Calculated properties

Crystal, Space group, Case, Method, Remark, Result
M-phase (P21/c) Hf₀.₅Zr₀.₅O₂ (001) film with 6 layers of metal ions and vacuum on both sides, -, "Hf and Zr in alternate planes, 2×1 cell, bare, doped with 2 In for Hf and 1 O vacancy per 53 Å² cell, dopants in the middle layers", one-shot HSE06 on r²SCAN+rVV10 orbitals and geometries, not checked against measurements; the k-mesh can miss a band edge, "surface ionization energy, face with the higher undoped-film vacuum level 8.27 eV; E_vac − E_VBM at the face with the lower vacuum level before doping 8.11 eV; EA of the face with the higher vacuum level before doping 3.78 eV; EA, face with the lower undoped vacuum level 3.62 eV; calculated Eg (counting any surface states) 4.49 eV"
clean Ir(111), -, "Ru atom (in C7H9Ru; bonded to 5 C, and to 4 Ir of the surface) of the adsorbed product of the step Ru(EtCp)2 → Ru(EtCp)* + EtCp*, coverage 0.98 per nm²", RPBE ΔSCF on r²SCAN+rVV10 geometries, "its lab check passed, but had no case like this; its calibration, in a metal, may not carry over; the product may have lower forms; less sure for a transition metal in a compound", "Ru 3d5/2 BE (vs. EF, one-point calibration to experiment) 279.67 eV"
B-doped anatase TiO₂ (3 B substituting for Ti and 1 interstitial B per 12 formula units), -, "lowest arrangement found, stress-free, space group P1", PBEsol, not checked against measurements, "softest optical mode frequency at Γ (37 atoms per cell, LO-TO splitting not included) 84 cm⁻¹; highest long-wavelength optical phonon frequency (37-atom cell, no longitudinal-transverse splitting) 1365 cm⁻¹"
"hydrogen interstitial defect in a-Sn-Zn-O, Sn/Zn = 1/2", -, 154-atom sample no. 2, HSE06, a learned potential made the glass; not checked against measurements; the RPA puts such levels lower in energy; corrected for the glass's own relaxation, "Ec − E(+1/-1) between the ground-state sites of the two charge states (q = -1: hydride only) -0.72 eV; +1/-1 transition level depth below the conduction band edge, from the global-minimum site of each charge state -0.32 eV"
amorphous In-Ga-Zn oxide (In:Ga:Zn = 4:2:3), -, "O atom (bonded to 2 In and 2 Ga; 3.20 Å from the defect) at an O vacancy with one H 3.4 Å away (charge -1; as H on metal; the missing O was bonded to 1 In, 1 Ga and 2 Zn; the metals nearest to the vacant site are In at 1.4 Å, In at 2.1 Å, In at 2.1 Å, Zn at 3.0 Å and Ga at 3.4 Å)", LAK on r²SCAN geometries, "such values missed their lab check; a learned potential made the glass; metals trap two of the electrons, and in HSE06 such forms are almost never as stable as charge +1", ¹⁷O QCC (C_Q) 2.18 MHz
O₃ on β-Si₃N₄(0001) with 6.0 Cl and 6.0 NH per nm², -, "coverage 0.67 per nm², reacted: O3Cl (with Cl from the surface, on Si)", ωB97M-V//r²SCAN+rVV10, not checked against measurements; other products may be lower, "reactive chemisorption energy, gas-phase reference (negative = exothermic) -0.61 eV"
gaseous CoCp(CO)(CNMe), -, name: carbonyl(cyclopentadienyl)(methyl isocyanide)cobalt, binary-encounter-Bethe (BEB) theory on Hartree-Fock orbitals with an ωB97M-V threshold, not checked against measurements; its ionization threshold is unsure, maximum total ionisation cross section by electron impact 22.3 Å²; peak position of the electron-impact ionization cross section 86 eV
OH-terminated α-cristobalite SiO₂(101) bearing 4.9 single Si–OH groups per square nanometer, -, "Br atom (bonded to Ga; accepting an H bond from O; one of 3 alike) of intact adsorbed GaBr3, coverage 0.61 per nm²", r²SCAN+rVV10, -, "interatomic distance between bonded Br and Ga atoms 2.31 Å; accepted H-bond length (H···acceptor, O donor) 2.44 Å; height along the surface normal, measured from the adsorbate-free slab's topmost heavy atom 2.4 Å"
Ag at the coincidence interface of Mo(110) with β-Si3N4(0001), -, "one solute atom per 1.05 nm², matched at 15:2 surface cells, rotated by 19.5°, Si3N4 strained by 3.6% and 1.5%", PBEsol, "the same calculation in r2SCAN missed its lab check; an idealized interface, with no sites tried inside the Si3N4; the fracture surfaces are metastable", "Δ(2γ_int) per solute atom in the Rice-Wang model, solute on the Mo fracture surface (negative = embrittling) -0.60 eV"
acac* + N₂H₄* → Hacac* + NH₂NH* on Pt(111), -, "Hacac: acetylacetone (enol), acac: acetylacetonate", harmonic transition-state theory on rev-vdW-DF2, this method missed its lab check on barriers, "300 °C reverse rate constant per site at unit coverages, log10(k/s⁻¹) 10.4"
diffusion of the pair of substitutional Si and a vacancy on Hf sites along the (100) twin boundary in monoclinic HfO2, -, charge -4, DD-PBE0, the same calculation in r2SCAN missed its lab check; no finite-size charge correction, "migration barrier Em, [010] direction 4.29 eV; migration barrier Em, [001] direction 4.06 eV; minimum migration barrier over directions, relative to the bulk value -0.22 eV"
amorphous Al2SiO5, -, "reaction Al-O + HCl → Al-Cl + H-O of one molecule with one Al-O bond, at the bond with the lowest transition state found", r²SCAN on r²SCAN+rVV10 geometries, "barely checked against measurements; a learned potential made the glass; probably about 0.2 eV too low, to judge by coupled cluster on molecules; the search is unsure in glasses with a metal; the molecule may have easier ways to react", barrier to reaction from the molecule's energetically most favourable state beside the bond 0.35 eV
an extra Co atom in amorphous silicon oxycarbide with 9% C and no H, -, "charge +1, mean over cells", HSE06 on r²SCAN geometries, not checked against measurements; the glass is a bond-switching model, barrier for 10 Å migration out of its deepest site 0.88 eV
hydroxylated α-Al₂O₃(0001) surface with 15.3 bridging OH groups per nm², -, "C atom (in C3H8AlO2; bonded to 3 H and C; one of 2 alike) of the adsorbed product of the step O-AlMe(OiPr)* + H2O → O-Al(OH)(OiPr)* + CH4 (earlier: AlMe2(OiPr) monomer binds at O-H and loses Me as CH4), coverage 0.73 per nm²", PBEsol ΔSCF on r²SCAN+rVV10 geometries, not checked against measurements; the product may have lower forms, C 1s core-level shift with respect to C bound to 3 H and one C in gas-phase dimethylaluminum isopropoxide (DMAI) -1.69 eV
gaseous SiH2F2, -, name: difluorosilane, binary-encounter-Bethe (BEB) theory on G0W0 levels//ωB97X-D3(BJ), this method missed its lab check, maximum total ionisation cross section by electron impact 5.45 Å²
amorphous indium gallium zinc oxide with an atomic ratio of In:Ga:Zn = 1:4:1, -, "O atom (bonded to 2 Ga and 1 Zn; 3.77 Å from the defect) at an O vacancy holding two H (charge +2; as one H on metal and a hydroxyl; the missing O was bonded to 2 Ga and 1 Zn; nearest metals Ga at 1.9 Å, Ga at 2.2 Å, Zn at 2.6 Å, Ga at 3.0 Å and Ga at 3.6 Å)", LAK on r²SCAN geometries, such values missed their lab check; a learned potential made the glass, ¹⁷O QCC (C_Q) 5.05 MHz
Zr at the Σ13 (431)[-111] symmetric tilt grain boundary in fcc Cu, -, one solute atom per 0.98 nm², RPBE, only its sign in r2SCAN was checked against measurements, "ΔW_sep per solute atom (Rice-Wang), as-cleaved solute site, negative for embrittlement 0.96 eV"
fluorinated (110) face of rutile-phase SnO₂ carrying 9.3 fluorine atoms per square nanometer, -, "reaction SnH4* → Sn vacancy + SnH4(g) at a top Sn atom (originally bonded to 5 O and 1 F), 1.29 nm² cell", rev-vdW-DF2//r²SCAN+rVV10, not checked against measurements; a state may be metastable; sensitive to the slab's thickness; the last uptake includes an O atom's return to its site, energy cost of releasing the etch product from the surface into the gas phase 0.90 eV
reaction TaCp(CO)4(g) + 2 SiH4(g) → TaSi2(s) + 5/2 C2H4(g) + 4 CO(g) + 3/2 H2(g), -, -, rev-vdW-DF2, "this method missed its lab check, putting depositions too far uphill", reaction energy without zero-point or thermal corrections 2.12 eV; reaction free energy at 200 °C with each gas at 1 bar -1.27 eV; reaction free energy at 300 °C with each gas at 1 bar -1.98 eV; reaction free energy at 400 °C with each gas at 1 bar -2.68 eV
reaction Ru(acac)3* → Ru(CH3C(O)CC(CH3)O)(acac)2* + H* on Al-terminated RuAl(100) precovered with 4.3 C2H5 per nm², -, "1.61 nm² cell, acac: acetylacetonate", RPBE//rev-vdW-DF2, "the reactant is unbound in this method, so this means little", activation barrier relative to the adsorbed reactant 1.99 eV
CuAu-I ordered InGaAs2, P-4m2, "Ag on Ga's site, an ordered alloy, in its lowest form at each charge", r2SCAN, the spin is unsure; not checked against measurements, "relaxation volume in charge state 0 4.7 Å³; slope of the defect formation energy versus biaxial strain in the (001) plane (tensile positive) for charge state 0 -125 meV/%; slope of the formation energy with tensile strain under uniaxial stress along [100] of the tetragonal cell, charge 0 -61 meV/%"
hydroxylated monoclinic ZrO₂(001) surface (7.5 bridging OH/nm²), -, "surface O atom (bonded to 2 Zr, and to Hf of the adsorbate; level with the adsorbate-free surface's top heavy atom; one of 2 alike) beside reacted Hf(NMe2)4 (turned into C8H26HfN4 (with H2 from the slab, on O)), coverage 0.93 per nm²", r²SCAN ΔSCF on r²SCAN+rVV10 geometries, "its lab check passed, but had no case like this; other products may be lower", "O 1s binding energy (referenced to the vacuum level of the adsorbate-free surface, calibrated to one measured line) 534.54 eV; ΔBE(O 1s) vs. the substrate peak -0.48 eV; O 1s XPS shift due to initial-state effects, measured from the substrate's own peak -0.57 eV; final-state component of the O 1s CLS (referenced to the substrate line) 0.09 eV"
a Si dangling bond (backed by two Si and one O) near the interface of SiO2 on Si(001), -, "1.2 Å into the Si from interface 1, total charge 0, reaction: Si-H + HCl → Si-Cl + H2", r²SCAN+rVV10 + transition-state theory with a kT/h prefactor, one path at one site in one model; the reactants have a lower arrangement; not checked against measurements, log₁₀ of the forward reaction rate (s⁻¹) including zero-point energy at 125 °C 2.7; log₁₀ of the forward reaction rate (s⁻¹) including zero-point energy at 400 °C 7.1
In-Ga-O in the amorphous phase (In:Ga at. ratio 1:1), -, "In atom (bonded to 5 O; 3.79 Å from the defect) at an O vacancy holding one H (charge +1; as H on metal; the missing O was bonded to 1 In and 2 Ga; nearest metals Ga at 1.9 Å, Ga at 1.9 Å, In at 2.4 Å, In at 3.4 Å and Ga at 3.5 Å)", r2SCAN, "such values missed their lab check, which had only other elements; a learned potential made the glass", ¹¹⁵In nuclear quadrupole coupling constant (C_Q) 103 MHz; electric field gradient asymmetry parameter 0.54
ZnO, P6₃mc, "substitutional As on the O site at a perfect basal ⟨a⟩ screw dislocation, Burgers vector 1/3⟨11-20⟩, line along ⟨11-20⟩, core structure: shuffle set, in the middle of a six-membered ring, one defect per 12.9 Å of line", HSE06 on r²SCAN geometries, "the same calculation in r2SCAN missed its lab check in Si; the core shifts or is rebuilt, so it depends on the defects' spacing", "defect–dislocation interaction energy at EF = Eg/2 above the VBM, attraction counted as positive, charge +3 at the core and +1 in bulk 2.99 eV; Eb to the dislocation (q = +3, Eb > 0 attractive) 3.05 eV; Eb to the dislocation (q = +1, Eb > 0 attractive) 2.34 eV; Eb to the dislocation (q = 0, Eb > 0 attractive) 1.34 eV; Eb to the dislocation (q = -1, Eb > 0 attractive) 1.18 eV"
"interstitial H in the coincidence interface of θ-CuAl₂(001), terminated by Al, with WC-type TaN(0001), terminated by N", -, "one solute atom per 1.08 nm², matched at 3:15 surface cells, rotated by 15°, TaN strained by 0.1% and -3.7%", RPBE, "the same calculation in r2SCAN missed its lab check; an idealized interface, with no sites tried inside the TaN; the fracture surfaces are metastable; the conductor would break within itself first", "Rice-Wang change in work of separation per solute atom, solute on the TaN fracture surface (negative if embrittling) -1.03 eV"
"hydrogenated amorphous silicon, with 10% H (modelled as H12Si108)", -, "reaction Si-Si + HBr → Si-Br + H-Si of one molecule with one Si-Si bond, at one 2.33 Å bond picked for a low transition state, with the attacked Si bonded to 4 Si, and the leaving Si to 4 Si at angles of 89°, 111° and 134° to the bond", r²SCAN on r²SCAN+rVV10 geometries, "barely checked against measurements; a learned potential made the glass; other bonds change too; some cells of the glass have a lower form; probably about 0.2 eV too low, to judge by coupled cluster on molecules; the attacked bond doesn't fully break", ETS (vs. free gas + empty glass) 0.22 eV
reaction Ti(CH3)2Cp2* + H* → Ti(CH3)2(Cp)* + CpH* on Si-terminated TiSi(210) (axes b < c < a), -, -, harmonic transition-state theory on rev-vdW-DF2, "this method missed its lab check on barriers; the path may rise further; only an estimate, as no saddle converged", "log10 of the forward rate coefficient in s⁻¹ per surface site at 200 °C, for unit coverages of the reactants -1.5; log10 of the forward rate coefficient in s⁻¹ per surface site at 300 °C, for unit coverages of the reactants 1.1; log10 of the forward rate coefficient in s⁻¹ per surface site at 400 °C, for unit coverages of the reactants 2.9; 300 °C reverse rate constant per site at unit coverages, log10(k/s⁻¹) -2.2"
"InN (hexagonal, P63mc) with 6.25% Sn occupancy on the In site (2.0×10²¹ cm⁻³)", -, "periodic array of neutral dopants, at the undoped r2SCAN lattice, no spin-orbit coupling", TASK on r²SCAN geometries, the same calculation in HSE06 missed its lab check, "rigid-band blue shift of the absorption edge of the undoped host at the same electron density 2.334 eV; electron effective mass from the plasma frequency (undoped host, rigid bands, same n) 0.525 m_0; rigid-band unscreened plasma energy of the pristine host at equal electron density 2.30 eV"
gaseous ZnMe(SiH3), -, name: methyl(silyl)zinc, binary-encounter-Bethe (BEB) theory on G0W0 levels//ωB97X-D3(BJ), not checked against measurements, Maxwellian-averaged ionization rate coefficient at an electron temperature of 2 eV 3.7e-16 m³/s; Maxwellian-averaged ionization rate coefficient at an electron temperature of 3 eV 2.8e-15 m³/s; Maxwellian-averaged ionization rate coefficient at an electron temperature of 5 eV 1.7e-14 m³/s; Maxwellian-averaged ionization rate coefficient at an electron temperature of 10 eV 8.5e-14 m³/s
Ta₂AlC, P6₃/mmc, Mo diffusing interstitially, PBEsol on r²SCAN geometries, not checked against measurements, "Em in the (001) plane 0.99 eV; upper bound on the migration barrier for three-dimensional diffusion 8.40 eV; formation energy of the highest transition state for Mo migration, referenced to bulk Mo 3.78 eV"
silicon vacancy close to the interface between an Al₂O₃ overlayer and 4H-SiC(0001), -, "5.9 Å into the 4H-SiC from interface 1, the Si face, (0001), of 4H-SiC against Al2O3, at a site bonded to 4 C", HSE06, one site in one model; the defect moves or rebonds away from this site; this method missed its lab check, "Et − Ev (+1/0), a-Al₂O₃ 3.55 eV; CTL (+1/0) depth below the a-Al₂O₃ CBM 1.89 eV; (0/-1) charge transition level above the VBM of 4H-SiC 2.08 eV; energy of the 4H-SiC CBM above the 0/-1 transition level 1.05 eV; Et − Ev (0/-1), a-Al₂O₃ 3.58 eV; CTL (0/-1) depth below the a-Al₂O₃ CBM 1.86 eV"